Y2InTaO7 in Ama2 by HSE06 hybrid DFT -> computed E_gap 4.9 eV
Mg7ZnSn4 in P-43m by r2SCAN meta-GGA (remark: without LO-TO splitting) -> highest phonon wavenumber at q = 0 (without LO–TO splitting) 286 cm⁻¹
Ga2Te2BrI in Cm by optPBE-vdW -> electron effective mass m* 0.42 m₀
MoS2 in R-3m by r²SCAN+rVV10 -> N(E) within ~0.4 eV of E_F 0.441 states/eV per atom, largest normal-mode wavenumber at the simulation cell's Brillouin-zone center 401.2 cm⁻¹
Na2BaSrAs2 in P-4m2 by N12 -> hole effective mass m_h* harmonically averaged over directions 1.134 m₀, G_H 12.57 GPa, isotropic Young's modulus in the Voigt–Reuss–Hill (VRH) scheme 32.84 GPa, C11 44.90 GPa, C12 24.11 GPa
Ti3S2Se4 in P3m1 by r²SCAN+D3(BJ) -> lattice parameter a 3.489 Å, lattice parameter c 17.85 Å, calculated density 4.621 g/cm^3, mean nearest-neighbour distance 2.486 Å, min. Se–1NN distance 2.534 Å, d_max from Se to its first coordination shell 2.561 Å
CaMgBiBr in R-3m by DFT-LDA (remark: doubtful: it relaxed to a cell whose proportions differ from the given one's by over 8%) -> cell volume per atom 28 Å³/atom
MgSc2Cd in Fm-3m by DFT (PBEsol) -> total EPC strength λ 0.205, mean free path of electrons at room temperature 4.721 nm
Pd3Ag in Pm-3m by DFT (PBEsol) -> N(E) within ~0.2 eV of E_F 1.030 states/eV per atom
BaTl2Se4 in Cccm by PET-OMat-S (machine-learned potential) (remark: without LO-TO splitting) -> highest phonon wavenumber at q = 0 (without LO–TO splitting) 190 cm⁻¹
CdBeSSe in Pmn21 by DFT (PBEsol) -> compression modulus 68 GPa
spinel Na2WO4 by DFT (PBEsol) -> lowest optical phonon frequency at Γ (imaginary shown as negative) 89.79 cm⁻¹, κ_l,avg (300 K) 2.117 W/m·K, average κ_L at room temperature (isotopically pure) 2.131 W/m·K
CsBeBr3 in C2/m by PET-OMat-S (machine-learned potential) -> Debye temperature Θ_D from the average sound velocity 94.88 K
Na5Sn2 in R-3m by HSE06 hybrid DFT -> N(E) within ~0.2 eV of E_F 0.230 states/eV per atom
KBe2BO3F2 in R32 by DFT (PBEsol) (remark: without LO-TO splitting) -> highest phonon wavenumber at q = 0 (without LO–TO splitting) 1298 cm⁻¹
Cd4SSe3 in Pm, +0.8% equibiaxial strain in (001) by evGW0@r²SCAN -> computed E_g (direct) 1.448 eV
Cs2Ca2SbBi in P4mm by DFT (PBEsol) -> enthalpy of formation -0.8 eV atom⁻¹
Ca3FeCu2O6 in C2/m by r²SCAN+rVV10 -> net magnetization 0.3 μB/atom
GaAlO3 in R3m, 0.5 GPa by rev-vdW-DF2 (remark: without LO-TO splitting) -> highest phonon wavenumber at q = 0 (without LO–TO splitting) 715 cm⁻¹
CuAgCoBr4 in I-4, +3% uniaxial strain along [110] by LDA+U -> net magnetization 0.4 μB/atom
SnPb3CGe3 in P3m1 by rMS-RPBEl -> cell volume per atom 28 Å³/atom
Sr2CaWO6 in I4/m by DFT (PBEsol) -> largest normal-mode wavenumber at the simulation cell's Brillouin-zone center 822.9 cm⁻¹
Y2Ni2Cu in Immm by DFT (PBEsol) -> enthalpy of formation -0.4 eV atom⁻¹
AlBiSe3 in C2/m by rVV10 -> electron effective mass m* 0.87 m₀